Computed values

compound, space group, system, theory, result
Sn2In6AgAu7, "Pmm2, #25", "neutral Au vacancy defect (site 2 of 5), 32-atom simulation cell", DFT-LDA, density of states within about 0.4 eV of the Fermi level 0.332 states/eV per atom
TiMo3S7Se, Pm, "Cl substituting for S (site 6 of 7), 1 in 28", GFN1-xTB (tight binding), density of states within about 0.4 eV of the Fermi level 0.447 states/eV per atom
Ga4YLaCa2Si4, "C2/m, #12", -, SG4, density of states within about 0.4 eV of the Fermi level 0.358 states/eV per atom
RuMo2TiN4, "P-3m1, #164", "substitutional S on the N site (next to 3 Mo and 3 Ru), 1 out of 16", HSE06 hybrid DFT, density of states within about 0.4 eV of the Fermi level 0.363 states/eV per atom
AlGa3Pt4La2, "P-4m2, #115", "neutral antisite Pt on the Ga sublattice (4-fold site), 30-atom simulation cell", SOGGA, density of states within about 0.4 eV of the Fermi level 0.646 states/eV per atom
ScSrAs, "P4/nmm, #129", "neutral Sc vacancy defect, 48-atom simulation cell", r2SCAN meta-GGA, density of states within about 0.4 eV of the Fermi level 0.788 states/eV per atom
Ga2In2Mg7, "C2/m, #12", "substitutional Cd on the In site, 1 out of 6", MS0, density of states within about 0.4 eV of the Fermi level 0.344 states/eV per atom
infinite-layer CuCaO2, -, "substitutional Pt on the Ca site, 1 out of 8", OFR2, density of states within about 0.4 eV of the Fermi level 0.301 states/eV per atom
Au3Cr, "I4/mmm, #139", "neutral interstitial N, 32-atom simulation cell", r2SCAN+rVV10, density of states within about 0.4 eV of the Fermi level 0.330 states/eV per atom; spin polarisation near the Fermi level -12.18 %; net spin moment of the cell 2.171 μB; largest spin moment on one atom 3.866 μB
AlZnTi2, "P4/mmm, #123", "neutral antisite Al on the Zn sublattice, 32-atom simulation cell", DFT (PBEsol), density of states within about 0.4 eV of the Fermi level 0.918 states/eV per atom
Rh2Sb, "Pnma, #62", "neutral Rh vacancy defect (site 2 of 2), 24-atom simulation cell", DFT-LDA, density of states within about 0.4 eV of the Fermi level 0.649 states/eV per atom
Au3SrSi2, "P-1, #2", "substitutional Ga on the Si site (6-fold site), 1 out of 8", BLYP, density of states within about 0.4 eV of the Fermi level 0.365 states/eV per atom
gold difluoride, "Cmce, #64", "substitutional Cu on the Au site, 1 out of 8", HSE06+D3(BJ), density of states within about 0.4 eV of the Fermi level 0.000 states/eV per atom; net spin moment of the cell 0.000 μB; largest spin moment on one atom 0.796 μB
Mg2LaPt2, P4/mmm, "neutral La-on-Mg antisite, 30-atom cell", DFT (PBEsol), density of states within about 0.4 eV of the Fermi level 0.592 states/eV per atom
GaScY, "P4/nmm, #129", "substitutional Sr on the Y site, 1 out of 8", HISS, density of states within about 0.4 eV of the Fermi level 0.708 states/eV per atom
A15 AuTi3, -, "substitutional Co on the Au site, Co doping level: 12.5%", HSE06 hybrid DFT, density of states within about 0.4 eV of the Fermi level 0.733 states/eV per atom
La3RhIn3Sn2, P31m, "neutral He interstitial, 27-atom cell", r2SCAN+SOC, density of states within about 0.4 eV of the Fermi level 0.422 states/eV per atom
Fe4MoHf, "F-43m, #216", "substitutional Sc on the Hf site, 1 out of 4", HSE06 hybrid DFT, density of states within about 0.4 eV of the Fermi level 0.355 states/eV per atom; spin polarisation near the Fermi level 53.95 %; largest spin moment on one atom 2.956 μB
Zn5Au, "P21/m, #11", -, r2SCAN+SOC, density of states within about 0.4 eV of the Fermi level 0.242 states/eV per atom
FeVTi2, "P4/mmm, #123", -, DFT (PBEsol), density of states within about 0.4 eV of the Fermi level 1.120 states/eV per atom
Nb3In, Pm-3n, "Mo substituting for Nb, 1 in 24", r2SCAN+rVV10, density of states within about 0.4 eV of the Fermi level 1.169 states/eV per atom
Mo4W3Ta4, "C2/m, #12", -, r2SCAN meta-GGA, density of states within about 0.4 eV of the Fermi level 0.526 states/eV per atom
NbTaCN, "P3m1, #156", "substitutional F on the N site, F doping level: 25%", WC, density of states within about 0.4 eV of the Fermi level 0.397 states/eV per atom
MnNb2Ta2, "I4/mmm, #139", "neutral Ta vacancy defect, 25-atom simulation cell", r2SCAN meta-GGA, density of states within about 0.4 eV of the Fermi level 0.973 states/eV per atom